Task: estimate the ωB97M-V//ωB97X-D3(BJ) result for the gas-phase dissociation SiClI3⁻ → SiI3⁻ + Cl (remark: not checked against measurements).
Answer: dissociation energy (T = 0 K) 2.68 eV

Q: What does optB88-vdW//rev-vdW-DF2 give for CO2* → CO* + O* on Si-terminated tetragonal MoSi2(112) with 12.1 O/nm² preadsorbed (1.24 nm² of surface per periodic cell) (remark: the same calculation in rev-vdW-DF2 missed its lab check on clean surfaces' barriers; the layer has a lower arrangement that the search missed; the barrier may be too high, as the path starts above the reactants' lowest state; the surface itself rearranges; the layer rearranges into a higher form than its reference, and a lower one may exist; may include a further rebuilding of the surface)?
A: The transition-state energy relative to the gas-phase reactant is 0.48 eV.

Q: What does HSE06 + Boltzmann transport with a constant relaxation time give for hexagonal intermetallic WRh3 (#194) (DFT-r2SCAN optimised crystal structure) (remark: the same calculation in r2SCAN missed its lab check on Hall coefficients for a constant mean free path)?
A: The ordinary Hall coefficient R_0 at 295 K in a weak field parallel to a (negative for electron-like carriers) is 3.67 ×10⁻¹⁰ m³/C, the normal Hall coefficient at 295 K in a weak magnetic field parallel to c (negative for n-type conduction) is 10.2 ×10⁻¹⁰ m³/C and the orientationally averaged weak-field ordinary Hall coefficient at 295 K is 5.86 ×10⁻¹⁰ m³/C.

Q: What does r²SCAN with HSE06 band edges give for P_{O} in monoclinic tungsten oxide WO3 (#14) (2-fold W-coordinated 4e site, d_avg = 1.97 Å, growth conditions minimizing the formation energy, μ_P = -2.79 eV and μ_O = -2.3 eV with the elemental references set to zero) (remark: a lower state may be missing; not checked against measurements)?
A: The formation energy in the +3 charge state with the Fermi level at the valence band maximum is -3.54 eV.

Task: estimate the PBEsol on HSE06 geometries result for V_{Zn}–H_{i} in wurtzite ZnO (#186) (charge +1, spin 1, about Cs symmetry, nucleus: O with 3 Zn at 1.93 Å and 1 H at 2.20 Å, 3.34 Å from the atom with the most spin).
Answer: Fermi contact hyperfine coupling a_iso of ¹⁷O -2.82 MHz, axial component of the ¹⁷O hyperfine tensor, (A∥ − A_iso)/2 -3.69 MHz, nuclear quadrupole coupling constant of ¹⁷O 1.94 MHz and site spin magnetisation (Voronoi-cell integration) 0.079 electrons

Task: estimate the PBE0-D3(BJ)//ωB97X-D3(BJ) result for the gas-phase ion-pair formation e⁻ + HfCl3(NHMe) → HfCl2(NHMe)⁺ + Cl⁻ + e⁻ (remark: not checked against measurements).
Answer: 0 K thermochemical limit for the reaction 8.62 eV

Task: estimate the transition-state theory on rev-vdW-DF2//r²SCAN+rVV10 result for the reaction MoF5* + H2 → MoHF4* + HF on amorphous Si3N4 slab with NH2 and NH densities of 4.3 and 4.3 nm⁻² bearing the N-MoF5* species left when MoF6 reacts with N-H* and gives off HF (lateral cell area 1.16 nm², under 10 Pa of gas) (remark: not checked against measurements; its edge-sharing tetrahedra may be unusually reactive; one patch of a glass that a learned potential made; the precursor's own reaction is doubtful; the slab has a lower form).
Answer: k_B T² d ln k_des/dT for the gaseous product at 250 °C 0.57 eV and log10 of the rate coefficient for desorption of the gaseous product in s⁻¹ at 250 °C 10.2

Q: What does r²SCAN+rVV10//rev-vdW-DF2 give for the Langmuir–Hinshelwood step N(CH3)2* + NH3* → HN(CH3)2* + NH2* on Mo(111) (remark: the same calculation in rev-vdW-DF2 missed its lab check)?
A: The activation energy E_a (reference: reactants adsorbed separately) is 0.83 eV.